{"formula": "amorphous Ga-Zn oxide (Ga:Zn = 2:1)", "case": "O atom (bonded to 3 Ga; 3.99 Å from the defect) at interstitial H (charge -1; as H on metal; nearest metals Ga at 1.6 Å, Ga at 2.1 Å, Ga at 2.9 Å, Zn at 3.1 Å and Zn at 3.2 Å)", "xc": "DFT (r2SCAN)", "remark": "not checked against measurements; a learned potential made the glass; usually not the lowest form at this charge; includes a lasting rearrangement of the glass; without the cell's charged background, about 0.2 eV higher per unit of positive charge; with the core hole its sign may differ", "initial-state O 1s binding-energy shift (relative to its element's mean in the defect-free film) [eV]": 0.09, "initial-state O 1s binding-energy shift (relative to the same atom without the defect) [eV]": -0.21}
{"formula": "wurtzite CdS", "case": "Si substituting for S", "xc": "r²SCAN+rVV10", "distance from the Si atom to its nearest neighbour, S (charge +4) [Å]": 2.28, "displacement of the Si atom from the lattice site (charge +4) [Å]": 2.12, "distance from the Si atom to its nearest neighbour, S (charge +2) [Å]": 2.25, "displacement of the Si atom from the lattice site (charge +2) [Å]": 1.92, "distance from the Si atom to its nearest neighbour, S (charge +1) [Å]": 2.23, "displacement of the Si atom from the lattice site (charge +1) [Å]": 0.87}
{"formula": "(0001)-oriented β-Si3N4 with surface concentrations of 6.0 × 10¹⁴ NH2/cm² and 6.0 × 10¹⁴ NH/cm²", "case": "O atom (bonded to N of the surface; accepting 2 H bonds from N) of adsorbed atomic O, surface concentration Γ = 0.67 nm⁻²", "xc": "r²SCAN on r²SCAN+rVV10 geometries", "remark": "at best metastable, as a reacted form is lower", "Bader charge of O (ground state) [e]": -0.74, "Bader charge of O (with the core hole, counting its charge) [e]": -0.36, "adsorbate's gain of Bader electrons with the core hole (which overstates the charge transfer)": 0.62}
{"formula": "second transition state in the aqueous cleavage of the Ga-N bond of Ga(OH)2(H2O)-NHGa(OH)2(H2O) (a cluster model of GaN) by acetic acid", "case": "3 further explicit waters, etchant at 1 mol/L, a path on which the metal first binds the new group; at this point: Ga-N breaks", "xc": "ωB97M-V/SMD//B3LYP-D4", "Ga-N Wiberg bond order (bond to the leaving group)": 0.10, "intrinsic atomic orbital charge on the central Ga [e]": 1.32, "intrinsic atomic orbital charge on the leaving N [e]": -0.99}
{"formula": "the reaction SiF3I* → SiF2I* + F* on Ni-terminated δ-Ni2Si(100) (axes b < a < c)", "xc": "RPBE//rev-vdW-DF2", "remark": "DFT didn't follow the whole path", "activation barrier from the adsorbed reactant [eV]": 1.01, "energy of the transition state relative to the gas-phase reactant [eV]": 0.92}
{"formula": "amorphous In-Ga-Zn oxide (In:Ga:Zn = 1:1:4)", "case": "O atom (bonded to 1 In, 1 Ga and 1 Zn; 2.80 Å from the defect) at an O vacancy holding one H (charge -1; as H on metal; the missing O was bonded to 1 In and 3 Zn; nearest metals Ga at 1.5 Å, In at 1.8 Å, Zn at 2.5 Å, Zn at 2.6 Å and Zn at 3.3 Å)", "xc": "DFT (r2SCAN)", "remark": "such values missed their lab check; a learned potential made the glass; metals trap two of the electrons, and in HSE06 such forms are almost never as stable as charge +1", "quadrupole coupling C_Q of ¹⁷O [MHz]": 5.17, "field-gradient asymmetry η": 0.46}
{"formula": "amorphous In-Ga-Zn oxide (In:Ga:Zn = 5:1:6)", "case": "O atom (bonded to 3 Zn at 1.89 to 1.91 Å), defect-free, quenched sample 3", "xc": "DFT (r2SCAN)", "remark": "such values missed their lab check; a learned potential made the glass", "quadrupole coupling C_Q of ¹⁷O [MHz]": 3.32, "field-gradient asymmetry η": 0.62}
{"formula": "a Si dangling bond (backed by two Si and one O) near the interface of HfO2/SiO2 on Si(001)", "case": "0.6 Å into the Si from interface 1, the upper (001) face of Si against SiO2, total charge 0, reaction: Si• + HF → Si-F + H", "xc": "RPBE + transition-state theory with a kT/h prefactor", "remark": "one path at one site in one model; the released atom ends up bonded, not free; not checked against measurements", "log10 of the zero-point-corrected forward rate per second (at 125 °C)": -6.4, "log10 of the zero-point-corrected forward rate per second (at 400 °C)": 1.7, "log10 of the zero-point-corrected reverse rate per second (at 125 °C)": -4.0, "log10 of the zero-point-corrected reverse rate per second (at 400 °C)": 3.1}
{"formula": "zinc-blende GeSi", "sg": "F-43m", "case": "Br on Ge's site", "xc": "r²SCAN with HSE06 band edges", "remark": "a lower state may be missing", "lowest stable charge [e]": 0.00}
{"formula": "6-cation-layer free-standing (10-10) slab of hexagonal wurtzite ZnO (P63mc)", "case": "biaxial strain ε = -2%, bare surfaces", "xc": "r²SCAN+rVV10", "remark": "not checked against measurements", "surface energy (mean of both faces, relative to the equally strained crystal) [J/m2]": 1.40, "energy relative to the bulk wurtzite (P63mc) phase without strain [meV per cation]": 245.9, "energy of the equally strained crystal that it was cut from relative to the bulk wurtzite (P63mc) phase without strain [meV per cation]": 10.4, "magnitude of the difference between its faces' vacuum levels [eV]": 0.02}
{"formula": "cubic BAs", "sg": "F-43m", "case": "Co on B's site, charge -1, 3 unpaired electrons, no free-carrier scattering, 1e20 defects/cm³, 300 K, relaxation-time approximation", "xc": "r²SCAN + T-matrix and Boltzmann transport", "remark": "this method missed its lab check on dopants that give free carriers; leaves out scattering by the defect's spin or reorientation", "phonon frequency (below which 50% of the heat is carried) [THz]": 3.4, "phonon mean free path (below which 50% of the heat is carried) [nm]": 220}
{"formula": "Ag cluster of 5 atoms on θ-TaN(0001) with the next N layer fully replaced by NH", "case": "prior to any reaction with the substrate", "xc": "r²SCAN+rVV10", "remark": "this method missed its lab check; a larger cell may hold a lower, longer shape; the program warned about an electronic state; the slab's magnetism may be an artefact; an idealized termination", "energy of the heaped or upright form less the flat-lying form [eV]": -0.42}
{"formula": "α-Ga2O3", "sg": "R-3c", "case": "Ag on Ga's site, in the growth that favours it most, with chemical potentials relative to the elements of 0 eV for Ag and -3.53 eV for Ga", "xc": "r²SCAN with HSE06 band edges", "remark": "not checked against measurements", "formation energy with Fermi level at valence band top (charge +2) [eV]": -0.03, "formation energy with Fermi level at valence band top (charge +1) [eV]": 1.14, "formation energy with Fermi level at valence band top (charge 0) [eV]": 2.73, "formation energy with Fermi level at valence band top (charge -1) [eV]": 5.51, "formation energy with Fermi level at valence band top (charge -2) [eV]": 8.90, "formation energy with Fermi level in mid gap [eV]": 2.73}
{"formula": "amorphous 4:1:1 indium-gallium-zinc oxide", "case": "sample 1, generated by quenching, no defect introduced", "xc": "r²SCAN ΔSCF", "remark": "such values missed their lab check; a learned potential made the glass", "change in the mean binding-energy difference O 1s less In 3d (relative to crystalline In2O3) [eV]": 0.00, "change in the mean binding-energy difference O 1s less Ga 2p (relative to crystalline β-Ga2O3) [eV]": -0.41, "change in the mean binding-energy difference O 1s less Zn 2p (relative to crystalline ZnO) [eV]": -0.52}
{"formula": "C2H5* on Si-terminated NbSi2(10-12)", "xc": "rev-vdW-DF2", "shortest bond from adsorbate C to surface Si [Å]": 1.93, "shortest bond from adsorbate C to surface Nb [Å]": 2.70, "shortest bond from adsorbate H to surface Nb [Å]": 2.15, "longest C-H bond length within the adsorbate [Å]": 1.14, "C-C bond length within the adsorbate [Å]": 1.54}
{"formula": "clean Si(001)-(2×1) surface", "case": "band of the Si-Si stretch of Si bonded to three Cl and Si (mixed with the symmetric Si-Cl stretch of Cl bonded to Si; one mode per cell) at the reacting site after the step SiHCl3(g) → SiCl3* + H* (at the two atoms of one dimer (bare Si and bare Si)), 2.4 nm² surface cell", "xc": "r²SCAN+rVV10", "remark": "not checked against measurements; this method's intensities are noisy on Si and Ge, and weak ones by twofold or more; the product may have lower forms", "infrared intensity (per cell, field normal to the surface) [km/mol]": 10}
{"formula": "amorphous In-Ga-Zn oxide (In:Ga:Zn = 2:1:2)", "case": "O atom (bonded to 1 In and 3 Zn; 3.22 Å from the defect) at an O vacancy (charge 0; the missing O was bonded to 2 In and 2 Zn; nearest metals Zn at 1.6 Å, Zn at 1.7 Å, In at 1.9 Å, In at 2.6 Å and Ga at 3.4 Å)", "xc": "HSE06 on r²SCAN geometries", "remark": "such values missed their lab check; a learned potential made the glass", "quadrupole coupling C_Q of ¹⁷O [MHz]": 1.48}
{"formula": "As2Se3", "sg": "C2/m, monoclinic", "case": "Mg interstitial", "xc": "hybrid DFT (HSE06)", "remark": "a lower state may be missing; this method missed its lab check", "transition level above valence band (+2/0) [eV]": 0.95, "transition level below conduction band (+2/0) [eV]": 0.07}
{"formula": "WC", "sg": "P-6m2", "case": "Mg migration by the vacancy mechanism, on W's site, paired with a vacancy of W", "xc": "optB86b-vdW on r²SCAN geometries", "remark": "not checked against measurements; may not be converged with the cell's size", "solute-vacancy binding energy (positive if they attract) [eV]": 0.66}
{"formula": "reaction PF4(g) + e⁻ → PF3⁺(g) + F(g) + 2e⁻", "xc": "PBE0-D3(BJ)//ωB97X-D3(BJ)", "remark": "not checked against measurements", "thermochemical threshold energy at 0 K [eV]": 13.65}
{"formula": "monoclinic HfO2", "sg": "P21/c", "case": "Te on O's site, on the O site with 4 Hf neighbours at a mean 2.20 Å, net spin 0 μB at charge +6 and 1 μB at charge +5", "xc": "DFT (r2SCAN)", "remark": "it has rearranged away from the named sites; one charge is never the lowest (negative U); an unsure charge correction; one vibration describes it poorly; such barriers missed their lab check, and real ones can be far lower", "classical capture barrier from the configuration-coordinate curves (electron capture at charge +6) [eV]": 1.74, "Marcus capture barrier (electron capture at charge +6) [eV]": 0.67}
{"formula": "S vacancy filled by CH2 in a freestanding 2H-MoS2 monolayer", "xc": "hybrid DFT (HSE06)", "most stable charge with Fermi level in mid gap [e]": 0.00, "only stable charge [e]": 0.00}
{"formula": "AlCl3 adsorbed on bare zinc-blende ZnS(110)", "case": "0.82 intact molecules per nm²", "xc": "HSE06-D3//r²SCAN+rVV10", "remark": "the same calculation in r2SCAN+rVV10 missed its lab check", "adsorption energy (against half a free Al2Cl6 molecule) [eV]": -1.51}
{"formula": "O–O bond breaking (O2* → 2 O*) on Ru(0001) at an acac precoverage of 1.9 per nm²", "case": "1.59 nm² cell, acac: acetylacetonate", "xc": "rev-vdW-DF2", "remark": "this method missed its lab check on clean surfaces' barriers; no saddle, as the path falls straight to the products", "energy of the proposed path's top above the separately adsorbed products [eV]": 3.36}
{"formula": "gaseous NiPr2", "case": "name: diisopropylaminyl radical", "xc": "PBE0-D3(BJ)//ωB97X-D3(BJ)", "remark": "this method's mean absolute error is over its lab check's limit", "adiabatic electron affinity [eV]": 0.63}
{"formula": "zinc-blende BP", "sg": "F-43m", "case": "Zn on B's site", "xc": "hybrid DFT (HSE06)", "remark": "this charge state isn't settled", "distance from the Zn atom to its nearest neighbour, P (charge +1) [Å]": 2.15, "displacement of the Zn atom from the lattice site (charge +1) [Å]": 0.06}
{"formula": "Al3Li", "sg": "Pm-3m, cubic", "case": "vacant Al site", "xc": "r²SCAN + transition-state theory with r²SCAN vibrations", "remark": "this method missed its lab check on diffusion in compounds; its lowest form is Li vacancy plus Li on Al's site", "log10 of the defect's own diffusion coefficient in cm²/s at 300 °C": -9.3}
{"formula": "O vacancy near the interface of Hf0.5Zr0.5O2/SiO2 on the (001) surface of Si", "case": "3.7 Å into the amorphous Hf0.5Zr0.5O2 from interface 3, the second interface of SiO2 with Hf0.5Zr0.5O2, at a site bonded to 2 Hf + 1 Zr, Fermi level at the VBM of Si, against O2 molecules", "xc": "HISS", "remark": "one site in one model; not converged with the cell's size; not checked against measurements", "formation energy (charge +1) [eV]": 5.93}
{"formula": "Hf0.5Zr0.5O2 (polar orthorhombic, Pca2_1) co-doped with Y on 6.25% and Gd on 6.25% of cation sites, with charge-compensating vacancies on 3.12% of the O sublattice", "case": "σ = 0, Hf14Zr14Y2Gd2O62 SQS (one configuration), monodomain, direction 1 = longest axis, direction 3 = +P defined from the fluorite structure", "xc": "DFT-LDA", "remark": "not checked against measurements", "piezoelectric constant e33 [C/m²]": -0.87, "piezoelectric constant e31 [C/m²]": 0.45, "piezoelectric constant e32 [C/m²]": -1.11, "piezoelectric constant e15 [C/m²]": 0.29, "piezoelectric constant e24 [C/m²]": 0.90}
{"formula": "reaction of [Ti(OH)4(H2O)2] with HNO2 in water to give [Ti(NO2)(OH)3(H2O)] and 2 H2O", "case": "ligand, in any protonation state: nitrite", "xc": "r²SCAN-D4/SMD//B3LYP-D4 with 12 explicit outer waters", "remark": "not checked against measurements, and ωB97M-V/SMD's mean absolute error on binding constants is 1.8 log units", "log10 of the equilibrium constant at 25 °C": 5.5}
{"formula": "gas-phase dissociative electron attachment e⁻ + GeMe3(iPr) → GeMe3⁻ + iPr", "xc": "B2GP-PLYP-D3(BJ)//ωB97X-D3(BJ)", "remark": "not checked against measurements", "thermochemical threshold energy at 0 K [eV]": 1.98}
{"formula": "HfAl", "sg": "Cmcm, orthorhombic", "case": "vacant Al site", "xc": "RPBE + transition-state theory with r²SCAN vibrations", "remark": "the same calculation in r2SCAN missed its lab check on diffusion in compounds; a lower path may exist", "log10 of the defect's own diffusion coefficient in cm²/s at 300 °C (along b)": -42.2}